| formula | symmetry | case | method | calculated smallest direct gap [eV] |
|---|---|---|---|---|
| ordered W$_{0.5}$Mo$_{0.5}$S$_{0.5}$Se$_{1.5}$ | Pm, monoclinic | +0.8% uniaxial strain along [010] | rev-vdW-DF2 | 1.187 |
| SrAg$_2$GeS$_3$Se | P2$_1$, monoclinic | - | B1WC | 1.281 |
| Li$_2$HgGeS$_2$Se$_2$ | Fmm2, orthorhombic | +2% biaxial strain in the (001) plane | DSH | 2.509 |
| C$_2$H$_6$Se$_6$ | P2$_1$/c, monoclinic | -0.5% uniaxial strain along [010] | PBE0 | 2.086 |